When the reaction GaCl3(g) + H* → GaCl2* + HCl(g) (exchange with a surface group; the two bonds swap partners) at a surface Ge atom on H-covered Ge(110) (1.36 nm² cell) is calculated with RPBE//r2SCAN+rVV10 (remark: not checked against measurements), the activation barrier relative to the adsorbed state is 1.38 eV, the transition state energy with respect to the isolated reactants is 1.43 eV, the activation energy of the reverse reaction starting from the adsorbed products is 0.89 eV and the energetic span of the reaction path, desorption included (largest rise from any state to a later one) is 1.43 eV.
We ran rev-vdW-DF2//r2SCAN+rVV10 on the reaction O-WCl3(OH)* + H2O → O-WCl2(OH)2* + HCl (co-reactant's ligand exchange; following O-H* + WCl5 → O-WCl4* + HCl and then O-WCl4* + H2O → O-WCl3(OH)* + HCl; the grafted W is bonded to one O and one OH of the surface) on OH-terminated α-cristobalite SiO2(101), 4.9 single SiOH/nm² (cell cross-section 1.63 nm² parallel to the surface) (remark: r2SCAN+rVV10 missed its lab check on barriers; a higher saddle may lie on the way; a lower path may exist) and found that its activation barrier relative to the adsorbed state is 1.01 eV, its transition state energy with respect to the isolated reactants is -0.09 eV, its activation energy of the reverse reaction starting from the adsorbed products is 0.12 eV and its energetic span of the reaction path, desorption included (largest rise from any state to a later one) is 1.26 eV.
We ran RPBE//r2SCAN+rVV10 on the reaction N-H* + AlCl3 → N-AlCl2* + HCl (first ligand exchange) on β-Si3N4(0001) with 6.0 NH2 and 6.0 NH per nm² (1.50 nm² cell) (remark: r2SCAN+rVV10 missed its lab check on barriers; the saddle may be that of another motion) and found that its forward activation energy, maximum minimum-to-transition-state rise is 1.52 eV and its transition state energy with respect to the isolated reactants is 0.17 eV.